The reaction [C6H5N]H* + HfCl4 → [C6H5N]HfCl3* + HCl at a full inhibitor layer of aniline (bound by aniline + OH* → C6H6N* + H2O; 4.5 per nm²), less one molecule per cell, on amorphous Al<sub>2</sub>O<sub>3</sub> with 7.2×10¹⁴ OH/cm² (1.11 nm² cell) was studied in r²SCAN+rVV10 (remark: not checked against measurements; one patch of a glass that a learned potential made; the slab has a lower form), where its E<sub>TS</sub> relative to the separated reactants equals 0.25 eV, its activation energy E<sub>a</sub> referenced to the adsorbed state equals 1.72 eV, its reaction energy from the separated reactants to the adsorbed products equals -0.03 eV and its net reaction energy with reactants and products at infinite separation equals -0.38 eV. Within rev-vdW-DF2//r²SCAN+rVV10, the reaction O-H* + Ru(EtCp)(dmpd) → O-Ru(EtCp)* + Hdmpd (Ru(EtCp)(dmpd) = (2,4-dimethylpentadienyl)(ethylcyclopentadienyl)ruthenium) at a full inhibitor layer of acetic acid (bound by AcOH + OH* → C2H3O2* + H2O; 3.4 per nm²), less one molecule per cell, on amorphous SiO<sub>2</sub> with 4.1×10¹⁴ OH/cm² (1.45 nm² cell) (remark: not checked against measurements; one patch of a glass that a learned potential made; the slab has a lower form) is found to have an E<sub>TS</sub> relative to the separated reactants of 0.77 eV, an activation energy E<sub>a</sub> referenced to the adsorbed state of 1.48 eV, an inhibitor-induced shift in transition-state energy (inhibited minus uninhibited surface, each at its best site) of 1.27 eV, a reaction energy from the separated reactants to the adsorbed products of -0.27 eV and a net reaction energy with reactants and products at infinite separation of 1.09 eV.